Calculated properties

Crystal, Symmetry, Theory, Result
Ba3Bi2O, "Cmcm, No. 63", r2SCAN+rVV10, V_zz at the O nucleus -0.90 ×10²¹ V/m²; EFG asymmetry parameter η at the O site 0.83; O quadrupolar coupling constant C_Q (absolute value) 0.558 MHz; frequency of the uppermost O NQR line 0.152 MHz
MgAtBr, C2/m, r2SCAN+rVV10, V_zz at the Mg nucleus -0.199 ×10²¹ V/m²; EFG asymmetry parameter η at the Mg site 0.66; Mg quadrupolar coupling constant C_Q (absolute value) 0.955 MHz; frequency of the uppermost Mg NQR line 0.268 MHz; V_zz at the At nucleus -7.40 ×10²¹ V/m²; EFG asymmetry parameter η at the At site 0.64
Zr2Ni4Al3, "Cmce, No. 64", r2SCAN, V_zz at the Zr nucleus 5.50 ×10²¹ V/m²; EFG asymmetry parameter η at the Zr site 0.61; Zr quadrupolar coupling constant C_Q (absolute value) 23.4 MHz; frequency of the uppermost Zr NQR line 6.61 MHz
La2PdAu3Al4, "P-4m2, No. 115", r2SCAN, V_zz at the La nucleus 6.16 ×10²¹ V/m²; EFG asymmetry parameter η at the La site 0.02; La quadrupolar coupling constant C_Q (absolute value) 30.7 MHz; frequency of the uppermost La NQR line 6.58 MHz; V_zz at the Pd nucleus 2.00 ×10²¹ V/m²; EFG asymmetry parameter η at the Pd site 0.00
C14H22Cl4N2NiO10, "P-1, No. 2", r2SCAN+rVV10, V_zz at the N nucleus -6.81 ×10²¹ V/m²; EFG asymmetry parameter η at the N site 0.08; N quadrupolar coupling constant C_Q (absolute value) 3.36 MHz; frequency of the uppermost N NQR line 2.59 MHz; V_zz at the Ni nucleus -3.15 ×10²¹ V/m²; EFG asymmetry parameter η at the Ni site 0.60
V2Te2O7F2, "P-1, No. 2", r2SCAN+U+rVV10, V_zz at the F nucleus 5.26 ×10²¹ V/m²; EFG asymmetry parameter η at the F site 0.76
Sc6SnAs2Te3, "C2/m, No. 12", r2SCAN, V_zz at the Sn nucleus -2.25 ×10²¹ V/m²; EFG asymmetry parameter η at the Sn site 0.24; V_zz at the As nucleus -0.89 ×10²¹ V/m²; EFG asymmetry parameter η at the As site 0.10; As quadrupolar coupling constant C_Q (absolute value) 6.66 MHz; frequency of the uppermost As NQR line 3.34 MHz
PdAl6, "Cmcm, No. 63", r2SCAN, V_zz at the Pd nucleus -2.58 ×10²¹ V/m²; EFG asymmetry parameter η at the Pd site 0.24; Pd quadrupolar coupling constant C_Q (absolute value) 41.2 MHz; frequency of the uppermost Pd NQR line 12.2 MHz
Na3ZrV2Se6, "C2/m, No. 12", r2SCAN, V_zz at the Zr nucleus 2.69 ×10²¹ V/m²; EFG asymmetry parameter η at the Zr site 0.06; Zr quadrupolar coupling constant C_Q (absolute value) 11.5 MHz; frequency of the uppermost Zr NQR line 3.44 MHz; V_zz at the V nucleus -4.54 ×10²¹ V/m²; EFG asymmetry parameter η at the V site 0.65
C12H18O2S, "P-1, No. 2", r2SCAN+rVV10, V_zz at the S nucleus -25.5 ×10²¹ V/m²; EFG asymmetry parameter η at the S site 0.59; S quadrupolar coupling constant C_Q (absolute value) 42.9 MHz; frequency of the uppermost S NQR line 22.6 MHz
Ca3InP3, "Pnma, No. 62", r2SCAN, V_zz at the In nucleus -2.28 ×10²¹ V/m²; EFG asymmetry parameter η at the In site 0.60; In quadrupolar coupling constant C_Q (absolute value) 42.6 MHz; frequency of the uppermost In NQR line 6.89 MHz
CsRb2Sb2Cl9, P-3m1, r2SCAN+rVV10, V_zz at the Cs nucleus 0.75 ×10²¹ V/m²; EFG asymmetry parameter η at the Cs site 0.00; Cs quadrupolar coupling constant C_Q (absolute value) 0.062 MHz; frequency of the uppermost Cs NQR line 0.013 MHz; V_zz at the Rb nucleus -0.21 ×10²¹ V/m²; EFG asymmetry parameter η at the Rb site 0.00
Ti9ZnBi2, P4/mmm, r2SCAN, V_zz at the Zn nucleus 0.44 ×10²¹ V/m²; EFG asymmetry parameter η at the Zn site 0.82; Zn quadrupolar coupling constant C_Q (absolute value) 1.28 MHz; frequency of the uppermost Zn NQR line 0.350 MHz; V_zz at the Bi nucleus 11.0 ×10²¹ V/m²; EFG asymmetry parameter η at the Bi site 0.28
Ba2PmSbO6, "Fm-3m, No. 225", r2SCAN, V_zz at the Ba nucleus 0.00 ×10²¹ V/m²; V_zz at the Pm nucleus 0.00 ×10²¹ V/m²; V_zz at the Sb nucleus 0.00 ×10²¹ V/m²; V_zz at the O nucleus 5.86 ×10²¹ V/m²; EFG asymmetry parameter η at the O site 0.00; O quadrupolar coupling constant C_Q (absolute value) 3.63 MHz
K3BiCl6, "P21/c, No. 14", r2SCAN+rVV10, V_zz at the Bi nucleus 3.06 ×10²¹ V/m²; EFG asymmetry parameter η at the Bi site 0.90; Bi quadrupolar coupling constant C_Q (absolute value) 31.2 MHz; frequency of the uppermost Bi NQR line 4.84 MHz
Ti4CoNi, "P4/mmm, No. 123", r2SCAN, V_zz at the Co nucleus -1.30 ×10²¹ V/m²; EFG asymmetry parameter η at the Co site 0.00; Co quadrupolar coupling constant C_Q (absolute value) 13.2 MHz; frequency of the uppermost Co NQR line 2.84 MHz; V_zz at the Ni nucleus -1.28 ×10²¹ V/m²; EFG asymmetry parameter η at the Ni site 0.00